Calculations on Y2IrSn2 in C2/m with DFT-r2SCAN yield a bulk modulus of 90 GPa.
Calculations on TaRhIrPd in Pmmm with DFT-r2SCAN yield a bulk modulus of 286 GPa.
With r2SCAN+rVV10, we obtain for ZrCl in P-3m1 a bulk modulus of 47 GPa.
With DFT-r2SCAN, we obtain for La2NiZn3Ga4 in P-4m2 a bulk modulus of 86 GPa.